Simulation summary

Compound  Symmetry  Functional  Magnetization M [μB per atom]
La3InC  Pm-3m  r2SCAN+rVV10  0.00